Simulation summary

Compound	Space group	Case	Functional	Result
kyanite (Al<sub>2</sub>SiO<sub>5</sub>)	-	-	r²SCAN	phonon thermal conductivity κ<sub>ph</sub> in the direction where it is highest, from the Boltzmann equation with r2SCAN at 600 K 12.25 W/mK
silicon dioxide (SiO<sub>2</sub>)	I-42d, #122	temperature: 600	r²SCAN	phonon thermal conductivity κ<sub>ph</sub> in the direction where it is highest, from the Boltzmann equation with r2SCAN at 600 K 5.33 W/mK; r2SCAN-BTE orientationally averaged lattice thermal conductivity at 600 K in the isotopically pure limit 5.26 W/mK; 4-phonon to total scattering rate ratio for heat-carrying modes (phonon BTE, r2SCAN, 600 K) 40.0 %; mean free path above which phonons carry half of the heat at 600 K (Boltzmann transport, r²SCAN) 3.4 nm; a-axis lattice thermal conductivity at 600 K (r2SCAN, phonon BTE) 5.33 W/mK; lattice thermal cond. κ<sub>latt</sub> ∥ b (T = 600 K, r2SCAN, Boltzmann eq.) 5.33 W/mK
AcTaO4	P21/c	temperature: 600	r²SCAN	phonon thermal conductivity κ<sub>ph</sub> in the direction where it is highest, from the Boltzmann equation with r2SCAN at 600 K 1.14 W/mK; r2SCAN-BTE orientationally averaged lattice thermal conductivity at 600 K in the isotopically pure limit 1.05 W/mK; 4-phonon to total scattering rate ratio for heat-carrying modes (phonon BTE, r2SCAN, 600 K) 22.0 %; mean free path above which phonons carry half of the heat at 600 K (Boltzmann transport, r²SCAN) 1.9 nm; a-axis lattice thermal conductivity at 600 K (r2SCAN, phonon BTE) 0.91 W/mK; lattice thermal cond. κ<sub>latt</sub> ∥ b (T = 600 K, r2SCAN, Boltzmann eq.) 1.14 W/mK
m-lanthanum niobate	-	temperature: 600	r²SCAN	phonon thermal conductivity κ<sub>ph</sub> in the direction where it is highest, from the Boltzmann equation with r2SCAN at 600 K 1.92 W/mK; r2SCAN-BTE orientationally averaged lattice thermal conductivity at 600 K in the isotopically pure limit 1.73 W/mK; 4-phonon to total scattering rate ratio for heat-carrying modes (phonon BTE, r2SCAN, 600 K) 30.0 %; mean free path above which phonons carry half of the heat at 600 K (Boltzmann transport, r²SCAN) 1.8 nm; a-axis lattice thermal conductivity at 600 K (r2SCAN, phonon BTE) 1.82 W/mK; lattice thermal cond. κ<sub>latt</sub> ∥ b (T = 600 K, r2SCAN, Boltzmann eq.) 1.50 W/mK